orthorhombic SrCu₂Al₃ (Cmcm) by r2SCAN => single-crystal elastic constant C44 70.7 GPa, single-crystal elastic constant C55 62.2 GPa, single-crystal elastic constant C66 52.2 GPa
orthorhombic Ni₄Sn (Imma) by r2SCAN => μ_0M 0.27 T, degree of spin polarisation at the Fermi energy -39 %
Sr3Zn4Sn4 (Immm) by r2SCAN => formation energy from the elements -0.50 eV per atom
tetragonal Au₂AgAl (I4/mmm) by r2SCAN => ħω_p (intraband, unscreened) 8.97 eV, Q_LSP (−ε′/ε″) at 633 nm 1.0, solar energy absorption of an opaque layer 21 %, visible transmittance T_vis at a film thickness of 10 nm 32 %, spectral width of the hyperbolic regime 0.00 eV, mean ε2 over 800–2500 nm (interband only, no Drude term) 10
tetragonal Ag₇Al (P4/mmm) by r2SCAN => ħω_p (intraband, unscreened) 7.96 eV, lowest of the three principal unscreened plasma energies 7.88 eV, Q_LSP (−ε′/ε″) at 633 nm 5.2, solar energy absorption of an opaque layer 14 %, visible transmittance T_vis at a film thickness of 10 nm 51 %, spectral width of the hyperbolic regime 0.00 eV
monoclinic LiAgBr₃ (Cc) by r²SCAN+rVV10 => DOS at the Fermi level 0.37 per eV per atom
cubic TaNiPtZn (F-43m) by r2SCAN => real relative permittivity (n² − k²) at 633 nm 12, imaginary permittivity ε″ at 633 nm 23
tetragonal La₂Au₃InGe₄ (P-4m2) by r2SCAN => ħω_p (intraband, unscreened) 3.18 eV, lowest of the three principal unscreened plasma energies 2.16 eV, lowest plasmon energy 12.77 eV, Q_LSP (−ε′/ε″) at 633 nm 0.01, solar energy absorption of an opaque layer 39 %, visible transmittance T_vis at a film thickness of 10 nm 20 %
triclinic C₂₄H₂₈N₂O₆ (P-1) by r²SCAN+rVV10 => shortest H–O distance 0.99 Å, shortest H–N distance 1.01 Å, shortest C–H distance 1.08 Å, shortest C–O distance 1.25 Å, C–C nearest-neighbor distance 1.38 Å
tetragonal Pt₆SnTe₂ (I4mm) by r2SCAN => Te 5s orbital occupancy per atom 1.8, occupied Te 5s band centre relative to E_F -12.80 eV, Te 5p orbital occupancy per atom 4.0, occupied Te 5p band centre relative to E_F -5.02 eV
monoclinic Cu₂ZrTe₂Se (C2/m) by r2SCAN => Bader volume averaged over Cu sites 14.9 Å^3, Bader volume averaged over Zr sites 14.6 Å^3, Bader volume averaged over Te sites 35.0 Å^3, Bader volume averaged over Se sites 31.0 Å^3
RbLiPuS3 (P21/m) by r²SCAN+rVV10 => effective hole mass parallel to b 0.39 m_0, effective mass of holes in a direction inclined at 2° to [101] 8.2 m_0
hexagonal Zr₂Fe₃Ni (P6₃/mmc) by r2SCAN => imaginary part of the interband dielectric function at 3 eV 18, imaginary part of the interband dielectric function at 5 eV 9.4
YCoZn (Pnma) by r2SCAN => EFG tensor eigenvalue V_zz for Zn -4.33 ×10²¹ V/m², electric field gradient asymmetry η at the zinc nucleus 0.07, Zn quadrupolar coupling magnitude 12.8 MHz, highest Zn NQR frequency 3.83 MHz
Y2NiIrIn4 (Amm2) by r2SCAN => Bader volume averaged over Y sites 16.6 Å^3, Bader volume averaged over Ni sites 18.3 Å^3, Bader volume averaged over Ir sites 26.4 Å^3, Bader volume averaged over In sites 23.0 Å^3
hexagonal TmAgSn (P6₃mc) by r2SCAN => Bader volume averaged over Tm sites 17.1 Å^3, Bader volume averaged over Ag sites 23.3 Å^3, Bader volume averaged over Sn sites 28.7 Å^3
CoNi (R-3m) by r2SCAN => shear modulus μ 107 GPa, Young's modulus 277 GPa, Poisson's ratio ν 0.29, theoretical density 9.22 g/cm^3, incompressibility K 222 GPa, A_U 1.1 [experimental value: CoNi (fcc, Fm-3m): shear modulus = 69.6 GPa, Young's modulus = 183.4 GPa (tensile test)]
cubic KLi₃U₄S₁₂ (Im-3) by r2SCAN => formation energy from the elements -1.53 eV per atom
Rb5IrO6 (C2/m) by HSE06 => calculated energy band gap 0.98 eV
triclinic C₂H₁₂Cl₂N₈O₁₀Sr (P-1) by r²SCAN+rVV10 => single-crystal elastic constant C11 40.5 GPa, single-crystal elastic constant C12 16.5 GPa, single-crystal elastic constant C13 17.6 GPa, single-crystal elastic constant C22 30.7 GPa, single-crystal elastic constant C23 15.2 GPa, single-crystal elastic constant C33 39.5 GPa
rhombohedral Sr₄ZnRe₂O₁₂ (R-3m) by r2SCAN => average Bader charge of Sr 1.67 e, average Bader charge of Zn 1.43 e, average Bader charge of Re 3.09 e, average Bader charge of O -1.19 e
TiSnO3 (P21/m) by r²SCAN+rVV10 => m_e*[010] 1.9 m_0, m_e* at 5° from c 3.7 m_0, effective mass of conduction electrons along a direction inclined 5° to the reciprocal lattice vector a* 22 m_0
hexagonal Ta₂MoB₆ (P6/mmm) by r2SCAN => magnitude of m_s(Mo) with SOC 0.32 μ_B
tetragonal SrInAlTe₄ (P4/nbm) by r²SCAN+rVV10 shifted to the HSE06 gap => zero-frequency electronic refractive index 2.75, ion-clamped dielectric constant 7.57, RI at 589 nm 3.26, long-wavelength birefringence 0.313, birefringence at 589 nm 0.402, photon energy at which the direct absorption coefficient reaches 1 μm⁻¹ 1.81 eV